r²SCAN+U gives orthorhombic CoPtO4 in Fdd2, no. 43 a Co–O nearest-neighbor distance of 1.89 Å and a Pt–O nearest-neighbor distance of 1.94 Å.
r²SCAN+rVV10 predicts that monoclinic Na2TlGdI6 in C2, no. 5 has a μ_Gd of 7.01 Bohr magnetons.